Calculated properties

Q: What does HISS give for a Si dangling bond (backed by three N) near the interface of SiO2 on Si3N4 (6.8 Å into the amorphous Si3N4 from interface 1, Fermi level at the VBM of amorphous Si3N4, against H2 molecules) (remark: one site in one model; a nearby site is lower; a lower state of another sort isn't counted; not checked against measurements)?
A: The formation energy of the charge state 0 defect from the hydrogen-passivated site is 1.63 eV.

Q: What does DFT-r2SCAN give for a Si dangling bond (backed by three Si) near the interface of SiO2 on Si(001) under 1.5% biaxial tension (0.9 Å deep in the Si from interface 2, EF = Ev(Si), H2-molecule reservoir) (remark: one site in one model; not checked against measurements)?
A: The formation energy of the charge state +1 defect from the hydrogen-passivated site is 1.46 eV, the formation energy of the charge state 0 defect from the hydrogen-passivated site is 1.05 eV and the formation energy of the charge state -1 defect from the hydrogen-passivated site is 1.66 eV.

Q: What does HISS give for a near-interfacial Ge DB with three back bonds to Si in a stack of SiO2 on strain-relaxed (001) Si0.75Ge0.25 (0.6 Å into the Si0.75Ge0.25 from interface 2, Fermi level at the VBM of Si0.75Ge0.25, against H2 molecules) (remark: one site in one model; not checked against measurements)?
A: The formation energy of the charge state +1 defect from the hydrogen-passivated site is 1.31 eV, the formation energy of the charge state 0 defect from the hydrogen-passivated site is 1.10 eV and the formation energy of the charge state -1 defect from the hydrogen-passivated site is 1.73 eV.

Task: estimate the DFT-HSE06 result for a Si dangling bond (backed by two Si and one O) near the interface of Hf0.5Zr0.5O2/SiO2 on Si(001) (0.5 Å into the Si from interface 4, the lower (001) face of Si against SiO2, Fermi level at the VBM of Si, against H2 molecules) (remark: one site in one model; not checked against measurements).
Answer: formation energy of the charge state +1 defect from the hydrogen-passivated site 1.12 eV, formation energy of the charge state 0 defect from the hydrogen-passivated site 1.37 eV and formation energy of the charge state -1 defect from the hydrogen-passivated site 2.47 eV